| formula | space group | case | method | theoretical direct gap E_g,dir [eV] |
|---|---|---|---|---|
| AgCuCl2 | R3m, rhombohedral | under an applied pressure of 6 GPa | GFN1-xTB (tight binding) | 1.359 |
| LaLuS3 | P3m1, trigonal | - | HSE06@PBE | 3.344 |